{"compound": "terbium zirconium nickel arsenide Tb₅Zr₃Ni₁₆As₁₂", "space_group": "P-62m, hexagonal", "method": "DFT-r2SCAN", "number of electrons in occupied 4s states per As atom": 1.5, "E_F-referenced center of mass of the occupied As 4s partial DOS [eV]": -12.41, "number of electrons in occupied 4p states per As atom": 3.9, "E_F-referenced center of mass of the occupied As 4p partial DOS [eV]": -4.69}
{"compound": "SrI2-type CaCl₂", "method": "DFT-r2SCAN", "number of electrons in occupied 3p states per Cl atom": 5.8, "occupied Cl 3p band centre relative to the VBM [eV]": -1.22}
{"compound": "La₃Fe₃Ga intermetallic", "space_group": "Cmcm, orthorhombic", "method": "DFT-r2SCAN", "mean Bader charge on lanthanum atoms [e]": 1.06, "mean Bader charge on iron atoms [e]": -0.75, "mean Bader charge on gallium atoms [e]": -0.94}
{"compound": "Ba2Pd6InBi", "space_group": "C2/m", "method": "DFT-r2SCAN", "number of electrons in occupied 5p states per Ba atom": 6.0, "E_F-referenced center of mass of the occupied Ba 5p partial DOS [eV]": -13.70, "number of electrons in occupied 4d states per Pd atom": 9.5, "E_F-referenced center of mass of the occupied Pd 4d partial DOS [eV]": -2.61, "number of electrons in occupied 5s states per In atom": 1.3, "E_F-referenced center of mass of the occupied In 5s partial DOS [eV]": -6.01}
{"compound": "barium copper tin sulfide BaCu₂SnS₄", "space_group": "C2, monoclinic", "method": "r2SCAN shifted to the HSE06 gap", "computed E_onset − E_g [eV]": 0.06, "direct absorption onset at α = 10 μm⁻¹ [eV]": 2.67, "α_dir(589 nm) [per μm]": 0.00, "ideal solar cell efficiency for a 0.5 μm thick absorber with direct absorption only [%]": 18.2}
{"compound": "YCo4B4", "space_group": "P42/nmc", "method": "DFT-r2SCAN", "remark": "metallic, and in good metals electrons carry most of the heat", "ratio of bulk to shear moduli (K/G)": 2.00, "longitudinal speed of sound [km s⁻¹]": 7.44, "transverse sound velocity [km s⁻¹]": 4.07, "average sound velocity [km s⁻¹]": 4.54, "Debye characteristic temperature [K]": 636, "κ_L,min [W/m·K]": 1.9}
{"compound": "CaY₃Mg₆ intermetallic", "space_group": "P2₁/m, monoclinic", "method": "DFT-r2SCAN", "logarithmic volume derivative of the magnetic moment": 0.24, "modulus of hydrostatic compression [GPa]": 38.5}
{"compound": "potassium thallium arsenide K₃TlAs₂", "space_group": "Ibam, orthorhombic", "method": "r2SCAN+rVV10", "volume [Å3/atom]": 33.7}
{"compound": "KY(TeO3)2", "space_group": "Pnma", "method": "r2SCAN shifted to the HSE06 gap", "n_∞": 1.86, "high-frequency dielectric constant ε_∞": 3.46, "589 nm refractive index": 1.90, "birefringence Δn at long wavelengths": 0.095, "optical anisotropy Δn (589 nm)": 0.109, "Abbe's number": 28}
{"compound": "Zr₂TiAg intermetallic", "space_group": "P4/mmm, tetragonal", "method": "DFT-r2SCAN", "R at λ = 450 nm [%]": 53, "R at λ = 550 nm [%]": 63, "R at λ = 633 nm [%]": 69, "R at λ = 650 nm [%]": 69}
{"compound": "τ-Ta₂Ni₂₁B₆", "method": "DFT-r2SCAN", "R at λ = 450 nm [%]": 52, "R at λ = 550 nm [%]": 56, "R at λ = 633 nm [%]": 57, "R at λ = 650 nm [%]": 56}
{"compound": "iron rhenium oxide FeRe₂O₈", "space_group": "C2/m, monoclinic", "method": "r2SCAN+U+rVV10", "EFG V_zz (Fe) [×10²¹ V/m²]": 18.8, "EFG asymmetry parameter η at the Fe site": 0.12, "EFG V_zz (Re) [×10²¹ V/m²]": 8.91, "EFG asymmetry parameter η at the Re site": 0.95, "unsigned quadrupole coupling constant (QCC) of Re [MHz]": 418, "highest nuclear quadrupole resonance frequency of rhenium [MHz]": 111}